{"formula": "InGa2AlSb4", "sg": "No. 160", "xc": "DFT-PBE", "E_f [eV/atom]": -0.13}
{"formula": "La2AgCuSi2", "sg": "No. 187", "case": "-0.8% uniaxial strain along [0001]", "xc": "DFT-PBEsol", "a [Å]": 4.252, "cell length c [Å]": 8.334, "crystallographic density Dx [g/cm3]": 6.430, "mean nearest-neighbour distance [Å]": 2.696, "distance from silicon to the closest atom in its first coordination shell [Å]": 2.455, "maximum distance from Si to its first-shell neighbors [Å]": 2.455}
{"formula": "tungsten telluride (WTe2)", "sg": "No. 62", "xc": "rVV10", "mean atomic volume [Å^3/atom]": 27.1}
{"formula": "yttrium orthoaluminate (YAlO3)", "sg": "No. 160", "xc": "TPSS", "computed band gap [eV]": 2.99}
{"formula": "ordered GaTe0.25Se0.75", "sg": "No. 164", "case": "+4.5% shear strain between [11-20] and [0001]", "xc": "PET-MAD-S 1.6+D3(BJ) (machine-learned potential)", "strain-induced change in total energy [meV atom⁻¹]": 1.540, "shear stress [GPa]": 0.341}
{"formula": "Cd2PbSSe2", "sg": "I-4m2", "xc": "revPBE+D3(BJ)", "E_f [eV/atom]": -0.47}
{"formula": "MgZnO2", "sg": "Cm", "case": "Cm order with 44% unlike pairs", "xc": "DFT-PBE", "crystallographic density Dx [g/cm3]": 4.115, "mean nearest-neighbour distance [Å]": 1.990, "a [Å]": 11.92, "unit-cell edge length b [Å]": 3.301, "cell length c [Å]": 7.719, "conventional unit cell angle β [°]": 104.0}
{"formula": "NbWMo2", "sg": "No. 225", "xc": "PET-OMat-S (machine-learned potential)", "remark": "without LO-TO splitting", "highest-frequency Γ mode without LO–TO splitting [cm^-1]": 243}
{"formula": "CdPbTe2", "sg": "No. 156", "xc": "DFT-PBE", "E_f [eV/atom]": -0.35}
{"formula": "AlLuO3", "sg": "No. 156", "xc": "SevenNet-0 (machine-learned potential)", "E_f [eV/atom]": -3.15}
{"formula": "NaTaOH3", "sg": "No. 2", "xc": "DFT-r2SCAN", "density of states within about 0.4 eV of the Fermi energy [states/eV per atom]": 0.100}
{"formula": "ordered In0.875Al0.125As", "sg": "No. 25", "case": "+3% biaxial strain in the (001) plane", "xc": "DFT-HSE06", "computed band gap [eV]": 0.33}